First-principles data

With r2SCAN, we obtain for InMg2Zn (P4/mmm) a reflectance trough wavelength of 710 nm and a R at the reflectance dip of 68 %.

With r2SCAN, we obtain for Ag2GaMg (P6_3/mmc) a width of the hyperbolic region of 0.00 eV and an average interband dielectric loss factor ε″ over the 800–2500 nm band of 23.

Calculations on Sb2TeY4 (I-42d) with r2SCAN+rVV10 yield a saturation magnetic polarisation J_s of 0.089 T and a spin polarization ratio at the Fermi level of -24 %.

Calculations on CuRuZr3 (Cmcm) with r2SCAN yield a volume-normalised absorption cross-section of a small spherical particle in water over 400–700 nm of 14 μm²/μm³ and a volume-normalised absorption cross-section of a small spherical particle in water over 700–1350 nm of 4.1 μm²/μm³.

Calculations on LaAu4Zn6 (P-6m2) with r2SCAN yield a La 5d contribution to N(E_F) in states per eV per La atom of 1.09, a La 4f contribution to N(E_F) in states per eV per La atom of 0.11, an Au 5d contribution to N(E_F) in states per eV per Au atom of 0.080 and a Zn 3d contribution to N(E_F) in states per eV per Zn atom of 0.007.

Calculations on Ga4Ir5Mg (P4/mmm) with r2SCAN yield an average Mg Bader charge of 1.63 e, an average Ir Bader charge of -1.04 e and an average Ga Bader charge of 0.89 e.

With r2SCAN, we obtain for CoRuZnGe (F-43m) a K_0 of 185 GPa.

Calculations on Cl4MgNa2 (Pbam) with r2SCAN yield a band gap pressure coefficient of 124 meV/GPa, a calculated derivative of the band gap with respect to ln V of -3.70 eV, a calculated hydrostatic deformation potential of the lowest direct gap (dE/d ln V) of -3.76 eV and a bulk modulus of elasticity of 29.9 GPa.

With r2SCAN, we obtain for AuIn3La6 (Pnnm) a cell volume per atom of 33 Å³ per atom.

Calculations on Al3FeGe2Y3 (P-62m) with r2SCAN yield an average Y Bader charge of 1.58 e, an average Fe Bader charge of -2.09 e, an average Al Bader charge of 0.58 e and an average Ge Bader charge of -2.20 e.

Calculations on Ca3Ga3Ge2 (Cmcm) with r2SCAN yield a 4p-projected electron count per Ge site in the occupied bands of 3.4 and a mean energy of the filled germanium 4p states measured from the Fermi level of -3.00 eV.

With r2SCAN, we obtain for AlCa3FO14Si3Ti2 (P-1) a 3p-projected electron count per Al site in the occupied bands of 0.6, a normalized first moment of the occupied Al 3p projected density of states about the VBM of -4.79 eV, a 3d-projected electron count per Ti site in the occupied bands of 1.9, a normalized first moment of the occupied Ti 3d projected density of states about the VBM of -3.01 eV, a 3p-projected electron count per Si site in the occupied bands of 0.9 and a normalized first moment of the occupied Si 3p projected density of states about the VBM of -3.94 eV.

Calculations on Cl7Cs2Mn2 (Cmmm) with r2SCAN+U+rVV10 yield a density of states at the Fermi energy of 0.072 per eV per atom.

With r2SCAN, we obtain for Ba2GaGe3Pd4 (P-4m2) a 5p-projected electron count per Ba site in the occupied bands of 5.9, a mean energy of the filled barium 5p states measured from the Fermi level of -13.27 eV, a 4d-projected electron count per Pd site in the occupied bands of 9.3, a mean energy of the filled palladium 4d states measured from the Fermi level of -3.32 eV, a 4s-projected electron count per Ga site in the occupied bands of 1.4 and a mean energy of the filled gallium 4s states measured from the Fermi level of -6.03 eV.

Calculations on CaMg14Ti (P-6m2) with r2SCAN yield a V_zz at the Ca nucleus of 1.49 ×10²¹ V/m², a quadrupole asymmetry parameter for calcium of 0.06, a magnitude of e²qQ/h at the Ca site of 1.47 MHz, a highest pure quadrupole resonance frequency of calcium of 0.314 MHz, a V_zz at the Ti nucleus of -0.96 ×10²¹ V/m² and a quadrupole asymmetry parameter for titanium of 0.01.

Calculations on Al2Au6BaSn2 (P-1) with r2SCAN yield a resistivity–mean free path product along the worst axis of 26.9 ×10⁻¹⁶ Ω m².